DFT results

Task: estimate the HSE03 result for a Fe_In⁰ center in hexagonal Ti₆FeIn₂ intermetallic (P-62m, No. 189) (27-atom simulation cell).
Answer: DOS near EF (about ±0.4 eV) 0.882 states/eV per atom

Task: estimate the HISS result for the (100) surface of V4Al3 (I4/mmm) (6.2 Å film) (remark: doubtful: it includes the strain energy of another functional's geometry).
Answer: surface energy 2.5 J/m^2

Q: What does PET-OMAD-S (machine-learned potential) give for the (001) surface of CdAs2 (P41212) (10.3 Å film)?
A: The surface energy is 0.3 J/m^2.

Q: What does PBEsol give for the (0001) surface of Fe3Pt (P63/mmc) (6.4 Å film)?
A: The DOS near EF (about ±0.2 eV) is 1.192 states/eV per atom, the spin polarisation near the Fermi level is -59.90 % and the maximum site-projected spin moment is 2.838 Bohr magnetons.

Q: What does r²SCAN+SOC give for the (0001) surface plane of trigonal Pt₈Ag intermetallic (P-31m, No. 162) (t_film = 20.4 Å)?
A: The E_vac − EF is 5.7 eV.

Q: What does DSH give for Gd substituting for Ca in Ca2Ta2O7 (Fd-3m) (1 in 8)?
A: The total magnetic moment per cell is 6 Bohr magnetons and the maximum site-projected spin moment is 6.970 Bohr magnetons.

Q: What does SevenNet-0+D3(BJ) (machine-learned potential) give for a sheet of SiSbSe3 (R-3) (1 layer)?
A: The formation enthalpy is -0.3 eV atom⁻¹.

Task: estimate the LDA result for rhombohedral Ta₂V₃Co intermetallic (R-3m, No. 166).
Answer: DOS near EF (about ±0.4 eV) 1.126 states/eV per atom

Task: estimate the vdW-DF2 result for a Zn_Ga center in a sheet of rhodium gallium selenide RhGaSe₃ (1 in every 4 substituted) (remark: doubtful).
Answer: E_vac − EF 5.6 eV

Q: What does PBEsol give for Y3Sc3P2As3Sb (Cm)?
A: The calculated band gap is 0.0 eV.

Q: What does PBEsol give for F substituting for O (site 2 of 3) in Na3NpO4 (Fmmm) (1 in 16)?
A: The unit-cell edge length a is 6.646 Å, the cell length b is 9.596 Å, the c is 13.27 Å, the average distance from the impurity site to the 6 nearest atoms is 2.420 Å and the ΔV/V (per-atom volumes) is 0.820 %.

Task: estimate the HSE06 result for tetragonal Mg₃CdTa₂Pd₁₈ intermetallic (I4mm, No. 107) (remark: doubtful: it includes the strain energy of another functional's geometry).
Answer: formation enthalpy -0.6 eV atom⁻¹

Task: estimate the LDA result for a Te_Cd⁰ center (next to 4 S) in orthorhombic Cd₃S₂Te₂Zn (Pmm2, No. 25) (32-atom simulation cell).
Answer: total magnetic moment per cell 1.998 Bohr magnetons and maximum site-projected spin moment 1.131 Bohr magnetons

Q: What does rMS-RPBEl give for the (11-20) surface of SrZrPI (R3m) (4.0 Å film)?
A: The EA is 2.2 eV.

Q: What does vdW-DF3-opt1 give for monoclinic Br₂CsFSn(010) surface (P2₁/m, No. 11) (t_film = 10.9 Å)?
A: The calculated band gap is 2.3 eV.

Q: What does r²SCAN+rVV10 give for a Se_Te center (site 1 of 4) in monoclinic platinum palladium telluride Pt₅PdTe₁₂ (C2/m, No. 12) (1 in every 24 substituted)?
A: The DOS near EF (about ±0.4 eV) is 0.354 states/eV per atom.

Task: estimate the r2SCAN result for the (001) surface plane of tetragonal Co₄Ni₅ intermetallic (I4/mmm, No. 139) (t_film = 3.5 Å).
Answer: E_vac − EF 4.8 eV

Task: estimate the HSE06 result for a (11-20) film of NiCuAl₃ intermetallic (≈8 Å thick, Al → In substitution at the outermost Al sites).
Answer: E_vac − EF 4.2 eV

Task: estimate the r2SCAN result for the (110) surface of Ga2PBi (I-42d) (6.2 Å film).
Answer: IP 4.7 eV

Task: estimate the rVV10 result for a Hᵢ⁰ center in cubic tin nitride SnN₂ (Pa-3, No. 205) (supercell size: 24 atoms, chemical potential limit: Sn-rich) (remark: doubtful: it includes the strain energy of another functional's geometry).
Answer: defect formation energy 2.9 eV

Q: What does HSE06 give for the (001) surface plane of orthorhombic PdAg₂ intermetallic (Pnma, No. 62) (t_film = 9.1 Å)?
A: The E_vac − EF is 4.4 eV.

Q: What does HSE06 give for rhombohedral AsInTeZn(11-20) surface (R3m, No. 160) (t_film = 6.4 Å)?
A: The calculated band gap is 1.4 eV.

Q: What does PBEsol give for a neutral Sc interstitial in Sc3O (P63/mcm) (24-atom cell)?
A: The DOS near EF (about ±0.4 eV) is 0.969 states/eV per atom.

Q: What does r2SCAN give for a Va_Ga⁰ center (site 7 of 7) in monoclinic AsGa₇P₃Sb₃ (Cm, No. 8) (42-atom host supercell, chemical potentials taken from the elemental phases)?
A: The defect formation energy is 2.7 eV.

Q: What does r2SCAN give for a Va_Al⁰ center (site 2 of 2) in monoclinic hafnium titanium aluminum carbide Hf₄Ti₂Al₃C₃ (C2/c, No. 15) (24-atom simulation cell)?
A: The average outward displacement of the defect's nearest neighbors is 0.004 Å and the largest displacement of a host atom is 0.219 Å.

Task: estimate the SOGGA11 result for a Pb_In center (6-fold site) in monoclinic indium hafnium selenide In₂HfSe₃ (P2₁/m, No. 11) (1 in every 8 substituted).
Answer: calculated ε(lowest unoccupied) − ε(highest occupied) 0.000 eV

Q: What does HSE12 give for orthorhombic Se₂TeY₂ (Immm, No. 71)?
A: The bulk modulus B0 is 43 GPa.

Task: estimate the PBEsol result for hexagonal Sc₃Sn₅ intermetallic (P-62m, No. 189).
Answer: DOS near EF (about ±0.4 eV) 0.772 states/eV per atom

Q: What does PBEsol give for V2Ru (Cmcm)?
A: The formation enthalpy is -0.3 eV atom⁻¹.

Q: What does HISS+SOC give for a sheet of triclinic BiBr₄Te₂ (P-1, No. 2) (2 layers thick)?
A: The calculated minimum vertical band gap is 1.688 eV.

Task: estimate the r²SCAN+D3(BJ) result for Si substituting for Sb (site 2 of 3) in Sb3Te2S (P-3m1) (1 in 18).
Answer: unit-cell edge length a 4.160 Å, c 23.87 Å, average distance from the impurity site to the 6 nearest atoms 2.700 Å and ΔV/V (per-atom volumes) -1.143 %

Q: What does BEEF-vdW give for a neutral Sn vacancy (site 3 of 3) in Ni2InSn (Pmm2) (24-atom cell)?
A: The DOS near EF (about ±0.4 eV) is 0.552 states/eV per atom.